bimolecular gas-phase insertion step SiF2 + BCl3 → BCl2SiClF2
functional: ωB97M-V//ωB97X-D3(BJ)
Eckart transmission coefficient for the highest-energy transition state at 100 °C: 1
Eckart transmission coefficient for the highest-energy transition state at 200 °C: 1
Eckart transmission coefficient for the highest-energy transition state at 300 °C: 1
Eckart transmission coefficient for the highest-energy transition state at 400 °C: 1